{"formula": "polar o-phase (Pca21) ZrO2 (010) film with 2 layers of metal ions and vacuum on both sides", "case": "polar axis c, bare", "xc": "PBEsol on r2SCAN+rVV10 geometries", "remark": "not checked against measurements; the film left that phase as it relaxed, and what it became depends on the search", "surface excess energy per unit area relative to the parent crystal, averaged over both sides [J/m²]": 1.261, "relative energy ΔE referenced to monoclinic P21/c bulk [meV per cation]": 1107.1, "magnitude of the vacuum potential step across the slab [eV]": 0.00}
{"formula": "a free-standing (101) film of 8 cation layers cut from polar orthorhombic (Pca21) HfO2", "case": "polar axis c, with 2 × (OH⁻ added on the positive face and H⁺ added on the negative face) per 36 Å² cell", "xc": "LDA on r2SCAN+rVV10 geometries", "remark": "not checked against measurements; includes the effect of the field from its faces' net charge", "surface excess energy per unit area relative to the parent crystal and gaseous H2O at 0 K, averaged over both sides [J/m²]": 1.069, "total energy referenced to the bulk monoclinic (P21/c) crystal and isolated H2O molecules at T = 0 K [meV per cation]": 352.2, "formation energy per pair of surface charges from the clean film and H2O (negative when energetically favoured) [eV]": -2.583}
{"formula": "4-cation-layer free-standing (-201) slab of C2/m θ-Al2O3", "case": "indexed on a 11.8 × 2.9 × 5.6 Å cell, bare", "xc": "r2SCAN+rVV10", "remark": "not checked against measurements; the film left that phase as it relaxed, and what it became depends on the search", "surface excess energy per unit area relative to the parent crystal, averaged over both sides [J/m²]": 1.670, "energy relative to the bulk α (corundum, R-3c) phase [meV per cation]": 612.3, "magnitude of the vacuum potential step across the slab [eV]": 0.00}
{"formula": "polar o-phase (Pca21) Hf0.5Zr0.5O2 (001) film with 6 layers of metal ions and vacuum on both sides", "case": "polar axis c, Hf and Zr in alternate planes, with 2 NH3 taken up on each face per 26 Å² cell, faces named by its polarization as cut", "xc": "LDA on r2SCAN+rVV10 geometries", "remark": "not checked against measurements; the film left that phase as it relaxed, and what it became depends on the search", "surface excess energy per unit area relative to the parent crystal and gaseous NH3 at 0 K, averaged over both sides [J/m²]": 0.088, "total energy referenced to the bulk monoclinic (P21/c) crystal and isolated NH3 molecules at T = 0 K [meV per cation]": 68.0}
{"formula": "isolated ZnO(0001) slab of 5 cation planes built from the P6_3mc wurtzite phase", "case": "bare, faces named by its polarization as cut", "xc": "one-shot HSE06 on r2SCAN+rVV10 orbitals and geometries", "remark": "not checked against measurements; the film left that phase as it relaxed, and what it became depends on the search", "surface excess energy per unit area relative to the parent crystal, averaged over both sides [J/m²]": 1.409, "energy relative to bulk wurtzite (P63mc) [meV per cation]": 318.1}
{"formula": "a free-standing (0001) film of 6 cation layers cut from wurtzite (P63mc) AlN", "case": "2×2 cell, with 2 × (NH2⁻ added on the positive face and H⁺ added on the negative face) per 33 Å² cell", "xc": "PBEsol on r2SCAN+rVV10 geometries", "remark": "not checked against measurements; unsure, as the film's gap is nearly or fully closed in r2SCAN+rVV10; includes the effect of the field from its faces' net charge", "surface excess energy per unit area relative to the parent crystal and gaseous NH3 at 0 K, averaged over both sides [J/m²]": 1.265, "energy relative to bulk wurtzite (P63mc) and isolated NH3 at 0 K [meV per cation]": 219.4, "formation energy per pair of surface charges from the clean film and NH3 (negative when energetically favoured) [eV]": -4.880}